Task: estimate the Stillinger-Weber (force field) result for Hg6Se4TeS (space group Cm).
Answer: shear modulus (Hill average) 18.29 GPa, Young's modulus (Hill average) 49.10 GPa, highest zone-centre vibration of the computed cell 329.3 cm⁻¹, energy of mixing from Hg3Se2Te and Hg3Se2S in the P3m1 structure 0.532 meV/atom, Poisson's ratio (Hill average) 0.342 and longitudinal speed of sound in a polycrystal 3.055 km/s

Task: estimate the PET-OMat-S (machine-learned potential) result for InGaSTe<sub>2</sub> (space group Cc).
Answer: shear modulus (Hill average) 12.46 GPa, Young's modulus (Hill average) 30.08 GPa, highest zone-centre vibration of the computed cell 346.9 cm⁻¹, energy of mixing from Ga2STe2 and In2STe2 in the Cc structure 2.183 meV/atom, Poisson's ratio (Hill average) 0.207 and longitudinal speed of sound in a polycrystal 2.664 km/s

Task: estimate the DFT-PBEsol result for HfGeO<sub>4</sub> (space group I-4m2).
Answer: shear modulus (Hill average) 59.74 GPa, Young's modulus (Hill average) 161.8 GPa, elastic constant C11 322.3 GPa, elastic constant C12 101.5 GPa and elastic constant C13 139.4 GPa

Q: What does MACE-MPA-0 (machine-learned potential) give for La2Rh3Pt (space group R-3m)?
A: The shear modulus (Hill average) is 36.45 GPa, the Young's modulus (Hill average) is 100.2 GPa, the elastic constant C11 is 195.9 GPa, the elastic constant C12 is 113.1 GPa, the elastic constant C13 is 100.7 GPa and the elastic constant C33 is 186.9 GPa.

Task: estimate the BEEF-vdW result for Ca4BiTe2Br (space group I4/mmm).
Answer: shear modulus (Hill average) 20.00 GPa, Young's modulus (Hill average) 49.29 GPa, elastic constant C11 73.07 GPa, elastic constant C12 13.29 GPa, elastic constant C13 12.95 GPa and elastic constant C33 54.27 GPa

Q: What does SevenNet-l3i5 (machine-learned potential) give for BaMgOS (space group P6<sub>3</sub>mc)?
A: The shear modulus (Hill average) is 22.88 GPa, the Young's modulus (Hill average) is 59.38 GPa, the elastic constant C11 is 76.98 GPa, the elastic constant C12 is 35.67 GPa, the elastic constant C13 is 35.26 GPa and the elastic constant C33 is 73.87 GPa.

Q: What does MACE-MPA-0 (machine-learned potential) give for CaMgTe2 (space group R-3m)?
A: The shear modulus (Hill average) is 24.78 GPa, the Young's modulus (Hill average) is 61.93 GPa, the elastic constant C11 is 73.53 GPa, the elastic constant C12 is 26.20 GPa, the elastic constant C13 is 24.23 GPa and the elastic constant C33 is 74.68 GPa.

Q: What does MACE-MPA-0 (machine-learned potential) give for CaAg<sub>2</sub>SiS<sub>4</sub> (space group I222)?
A: The shear modulus (Hill average) is 12.27 GPa, the Young's modulus (Hill average) is 33.77 GPa, the highest zone-centre vibration of the computed cell is 478.0 cm⁻¹, the Poisson's ratio (Hill average) is 0.376, the longitudinal speed of sound in a polycrystal is 3.924 km/s and the transverse speed of sound in a polycrystal is 1.747 km/s.

Q: What does MACE-MPA-0 (machine-learned potential) give for CoNi<sub>3</sub>Pd<sub>2</sub> (space group P3m1)?
A: The shear modulus (Hill average) is 72.70 GPa, the Young's modulus (Hill average) is 192.8 GPa, the elastic constant C11 is 311.8 GPa, the elastic constant C12 is 142.6 GPa, the elastic constant C13 is 112.6 GPa and the elastic constant C33 is 304.6 GPa.

Q: What does PET-OMat-S (machine-learned potential) give for VNi<sub>6</sub>In (space group P4/mmm)?
A: The shear modulus (Hill average) is 82.23 GPa, the Young's modulus (Hill average) is 213.9 GPa, the elastic constant C11 is 258.4 GPa, the elastic constant C12 is 141.2 GPa, the elastic constant C13 is 139.9 GPa and the elastic constant C33 is 250.3 GPa.

Task: estimate the PET-OMAD-S (machine-learned potential) result for Sr<sub>2</sub>Cu<sub>2</sub>In (space group Immm).
Answer: shear modulus (Hill average) 18.79 GPa, Young's modulus (Hill average) 48.88 GPa, Poisson's ratio (Hill average) 0.301, longitudinal speed of sound in a polycrystal 3.422 km/s, transverse speed of sound in a polycrystal 1.825 km/s and elastic Debye temperature 208.8 K

Task: estimate the PET-OMAD-S (machine-learned potential) result for Mo<sub>3</sub>Ir (space group Pm-3n).
Answer: shear modulus (Hill average) 99.33 GPa, Young's modulus (Hill average) 266.6 GPa, elastic constant C11 484.9 GPa, elastic constant C12 179.2 GPa, elastic constant C44 73.93 GPa and Poisson's ratio (Hill average) 0.342